DFT results

We ran r²SCAN+rVV10 on a loss peak (mostly the O-H stretch of weakly hydrogen-bonded OH bonded to Si) in the infrared difference spectrum (after less before, reacting groups only, field normal to the surface, 20 cm-1 line width) of the step Zn-O-H* + Hf(NMe2)4 → Zn-O-Hf(NMe2)3* + HNMe2 (earlier: ZnMe2 binds at O-H and loses Me as CH4, then H2O replaces the grafted group's Me with OH, releasing CH4) on α-cristobalite SiO2(101) slab bearing 4.9 single silanols (≡Si-OH) per square nanometer of surface (slab model with a cell area of 1.6 nm²) (remark: not checked against measurements; the product may have lower forms) and found that its IIR lost per cell (one line of equal height) is 18 km/mol.